First-principles data

Within AM05, Sc2AgCu (space group Cmcm) (remark: doubtful: it includes the strain energy of another functional's geometry) is found to have a ΔH$_f$ of -0.24 eV per atom. orthorhombic CuInSeS (space group Pmm2, #25) (1 + 1 superlattice) was studied in MS2, where its ΔH$_f$ equals -0.43 eV per atom. Within GGA-PBEsol, Y10BC (space group P2/m) (1 + 1 superlattice) is found to have a ΔH$_f$ of -0.04 eV per atom. cubic MnNbCo$_4$ (space group F$\bar{4}$3m, #216) (1 + 1 superlattice) was studied in OFR2 (remark: doubtful: it includes the strain energy of another functional's geometry), where its ΔH$_f$ equals -0.13 eV per atom. orthorhombic CrFeIr$_2$ (space group Pmm2, #25) was studied in r²SCAN, where its ΔH$_f$ equals 0.05 eV per atom. Within LDA, trigonal HfVSe$_2$S$_2$ (space group P3m1, #156) (4 + 4 superlattice) (remark: doubtful: it includes the strain energy of another functional's geometry) is found to have a ΔH$_f$ of -1.07 eV per atom. Within PET-OMat-S (machine-learned potential), BaMg3Ag2 (space group P6/mmm) is found to have a ΔH$_f$ of -0.22 eV per atom. Within HSE, trigonal SnZnSSe (space group P3m1, #156) (remark: doubtful: it includes the strain energy of another functional's geometry) is found to have a ΔH$_f$ of -0.52 eV per atom.